Calculated properties

## V2GaC (0001) (P63/mmc) on ZnSiN2 (120) (Pna21)
r2SCAN+rVV10 results
remark: this method failed a lab check: work of separation
work of separation: 3.86 J/m²

## Y2C (10-14) (R-3m) on Nb3Te4 (10-10) (P63/m), fit 2
r2SCAN+rVV10 results
shortest distance across: 2.13 Å

## In (101) (I4/mmm) on CuAlO2 (11-20) (R-3m), fit 3
r2SCAN+rVV10 results
remark: this method failed a lab check: work of separation
work of separation: 0.764 J/m²

## TiTaV3Al2C3 (#160)
r2SCAN results
bulk modulus: 196 GPa